DFT results

P-for-W substitution in amorphous WN, avg. over sites | RPBE on r2SCAN geometries (remark: not checked against measurements; a learned potential made the glass; only 1 site gave a value; sites were chosen for an easy hop of the host's atom) | energy gained on bringing a W vacancy from far away to a neighbouring site: -0.16 eV | relative activation energy for vacancy hopping vs W (barrier difference less binding): -1.36 eV
Hf-for-W substitution in amorphous Ru46W28N26, avg. over sites | r²SCAN (remark: not checked against measurements; a learned potential made the glass; only 2 sites gave a value; sites were chosen for an easy hop of the host's atom) | energy gained on bringing a W vacancy from far away to a neighbouring site: -0.11 eV | barrier to jump into a neighbouring W vacancy: 0.82 eV | relative activation energy for vacancy hopping vs W (barrier difference less binding): -0.38 eV
Be-for-W substitution in amorphous W64B20N16, avg. over sites | r²SCAN (remark: not checked against measurements; a learned potential made the glass; sites were chosen for an easy hop of the host's atom) | energy gained on bringing a W vacancy from far away to a neighbouring site: 0.03 eV | barrier to jump into a neighbouring W vacancy: 0.20 eV | relative activation energy for vacancy hopping vs W (barrier difference less binding): -0.72 eV
Re-for-W substitution in amorphous W2C, avg. over sites | PBEsol on r2SCAN geometries (remark: not checked against measurements; a learned potential made the glass; sites were chosen for an easy hop of the host's atom) | energy gained on bringing a W vacancy from far away to a neighbouring site: -0.12 eV | barrier to jump into a neighbouring W vacancy: 0.86 eV | relative activation energy for vacancy hopping vs W (barrier difference less binding): 0.20 eV